Simulation summary

Q: What does r2SCAN+U give for FeLi₂O₃ in C2/m?
A: The computed energy gap is 1.11 eV.

Task: estimate the r2SCAN+rVV10 result for TaGa₂Cu₂Se₅ in P1.
Answer: computed energy gap 0.00 eV

Task: estimate the HSE06 result for ScSr₂O₃Cl in P4̄2₁m.
Answer: computed energy gap 5.57 eV

Q: What does r²SCAN give for TlBiO4 in Fdd2?
A: The computed energy gap is 0.00 eV.

Q: What does r2SCAN+rVV10 give for ZrY₂GeTe₆ in C2?
A: The computed energy gap is 0.78 eV.

Q: What does HSE06 give for RuO₂F in C2/c?
A: The computed energy gap is 0.87 eV.

Task: estimate the r2SCAN+rVV10 result for Cd₁₅Hg₁₆Ag₄Pd₁₄S₁₀ in P4̄m2.
Answer: computed energy gap 0.00 eV

Q: What does r²SCAN give for TaMg₂O₄ in C222₁?
A: The computed energy gap is 0.70 eV.